First-principles data

binary-encounter-Bethe (BEB) theory on Hartree-Fock orbitals with an ωB97M-V threshold run on gaseous SnMe3(dmp), name: (3-dimethylaminopropyl)trimethyltin (remark: this method missed its lab check) finished: peak total electron-impact ionisation cross-section = 28.4 Å²